Computed values

| compound | symmetry | system | functional | remark | result |
|---|---|---|---|---|---|
| (010) Mo₃CoNi₂Si₃ surface | Imm2 | 8.1 Å thin film | LDA | - | electronic DOS in a window of about ±0.2 eV centered on the Fermi energy 0.648 states/eV per atom |
| La2SbSe | R-3m | (11-20) surface, 8.9 Å film | TM | - | electronic DOS in a window of about ±0.2 eV centered on the Fermi energy 0.551 states/eV per atom |
| La₃RhAu | - | film, in (110) orientation,, thickness ≈ 12 Å, indices referred to the ordered cell | r²SCAN | - | electronic DOS in a window of about ±0.2 eV centered on the Fermi energy 1.011 states/eV per atom |
| ScHf₂NiCu₂Al₃ | Amm2 | - | GGA-PBEsol | - | electronic DOS in a window of about ±0.2 eV centered on the Fermi energy 0.648 states/eV per atom; VRH shear modulus G 62.78 GPa; Hill-averaged Young's modulus 162.6 GPa; Poisson's ratio νH in the Hill approximation 0.295; polycrystalline longitudinal sound velocity 5.251 km s⁻¹; transverse sound velocity vt of the polycrystalline aggregate 2.830 km s⁻¹ |
| Hf₂C | R3̄m | - | WC | - | electronic DOS in a window of about ±0.2 eV centered on the Fermi energy 0.569 states/eV per atom; ⟨vF⟩ 3.869 10⁵ m/s |
| (001) Ti₃MoIr surface | Cmcm | 4.4 Å thin film | r2SCAN+SOC | - | electronic DOS in a window of about ±0.2 eV centered on the Fermi energy 0.833 states/eV per atom |
| Ti4CoSn | P4/mcc | (101) surface, 4.0 Å film | r²SCAN | - | electronic DOS in a window of about ±0.2 eV centered on the Fermi energy 1.204 states/eV per atom |
| (110) Ca₂Ag surface | Pnma | 3.5 Å thin film | HSE | doubtful | electronic DOS in a window of about ±0.2 eV centered on the Fermi energy 0.621 states/eV per atom |
| (100) PuOBr surface | P4/nmm | 4.0 Å thin film | optPBE-vdW | doubtful | electronic DOS in a window of about ±0.2 eV centered on the Fermi energy 1.514 states/eV per atom; spin polarization ratio near the Fermi energy 100 % |
| Zr₂Rh₂Ag | P4/mbm | - | SCAN+rVV10 | doubtful | electronic DOS in a window of about ±0.2 eV centered on the Fermi energy 0.721 states/eV per atom |
| (100) SrRhCoSi₂ surface | I4̄m2 | 8.0 Å thin film | v2-sregTM | - | electronic DOS in a window of about ±0.2 eV centered on the Fermi energy 0.530 states/eV per atom |
| (110) Fe₂Al surface | I4₁/amd | 7.6 Å thin film | r²SCAN | - | electronic DOS in a window of about ±0.2 eV centered on the Fermi energy 0.537 states/eV per atom; spin polarization ratio near the Fermi energy -40.04 %; maximum local spin moment 2.972 μ_B |
| (001) AgAl surface | Fd3̄m | 8.0 Å thin film | r²SCAN | - | electronic DOS in a window of about ±0.2 eV centered on the Fermi energy 0.422 states/eV per atom |
| (110) Ge₂C surface | I4₁/amd | 7.4 Å thin film | HISS | - | electronic DOS in a window of about ±0.2 eV centered on the Fermi energy 0.278 states/eV per atom |
| (100) TaNbNi surface | Fddd | 7.5 Å thin film | GGA-PBEsol | - | electronic DOS in a window of about ±0.2 eV centered on the Fermi energy 1.103 states/eV per atom |
| MgSc₃Ir₂ | P4/mmm | - | GGA-PBEsol | - | electronic DOS in a window of about ±0.2 eV centered on the Fermi energy 0.469 states/eV per atom; VRH shear modulus G 50.29 GPa; Hill-averaged Young's modulus 125.4 GPa; elastic constant C11 208.5 GPa; elastic constant C12 33.62 GPa; elastic constant C13 56.15 GPa |
| (101̄0) beta-Nb₂C surface | - | 20.2 Å thin film | HSE | - | electronic DOS in a window of about ±0.2 eV centered on the Fermi energy 0.363 states/eV per atom |
| MgScHf | - | film, in (100) orientation,, about 8 Å thick, with zinc in place of the outermost magnesium | r²SCAN | - | electronic DOS in a window of about ±0.2 eV centered on the Fermi energy 1.133 states/eV per atom |
| (010) Ag₃Cd₂BiO₆ surface | C2/m | 15.2 Å thin film | WC | - | electronic DOS in a window of about ±0.2 eV centered on the Fermi energy 0.266 states/eV per atom |
| (101̄0) Pt₃SeTe₅ surface | P31m | 18.1 Å thin film | r²SCAN | - | electronic DOS in a window of about ±0.2 eV centered on the Fermi energy 0.315 states/eV per atom |
| TiTaMo2 | P4mm | (110) surface, 4.4 Å film | HSE | - | electronic DOS in a window of about ±0.2 eV centered on the Fermi energy 1.035 states/eV per atom |
| In2BiTe | Cmcm | (001) surface, 6.1 Å film | r2SCAN+D4 | doubtful | electronic DOS in a window of about ±0.2 eV centered on the Fermi energy 0.455 states/eV per atom |
| (101) Hf₄FeSi surface | P4/mcc | 4.1 Å thin film | GAM | - | electronic DOS in a window of about ±0.2 eV centered on the Fermi energy 1.102 states/eV per atom |
| Ti₃Ga | Pmmn | - | LDA | - | electronic DOS in a window of about ±0.2 eV centered on the Fermi energy 0.966 states/eV per atom |
| (100) NpOS surface | P4/nmm | 3.7 Å thin film | GGA-PBEsol | doubtful | electronic DOS in a window of about ±0.2 eV centered on the Fermi energy 2.157 states/eV per atom; spin polarization ratio near the Fermi energy 100 % |
| (110) Ag₉Cu surface | Pmmm | 9.3 Å thin film | r²SCAN | doubtful | electronic DOS in a window of about ±0.2 eV centered on the Fermi energy 0.398 states/eV per atom |
| MoCo₃ | Pmmn | - | MS0 | - | electronic DOS in a window of about ±0.2 eV centered on the Fermi energy 0.642 states/eV per atom; spin polarization ratio near the Fermi energy -9.87 %; maximum local spin moment 1.401 μ_B |
| (110) Nb₂CN surface | Cmc2₁ | 8.2 Å thin film | GGA-PBEsol | - | electronic DOS in a window of about ±0.2 eV centered on the Fermi energy 0.634 states/eV per atom |
| RaWF₆ | R3̄m | - | N12 | - | electronic DOS in a window of about ±0.2 eV centered on the Fermi energy 1.606 states/eV per atom |
| (110) Ta₂Nb₂Ru surface | I4/mmm | 9.0 Å thin film | HSE | - | electronic DOS in a window of about ±0.2 eV centered on the Fermi energy 0.747 states/eV per atom |
| (001) Ti₂VSi₆ surface | C222 | 12.9 Å thin film | HSE | - | electronic DOS in a window of about ±0.2 eV centered on the Fermi energy 0.415 states/eV per atom |
| (110) RuPt surface | P4/mmm | 5.7 Å thin film | GGA-PBEsol | - | electronic DOS in a window of about ±0.2 eV centered on the Fermi energy 1.367 states/eV per atom |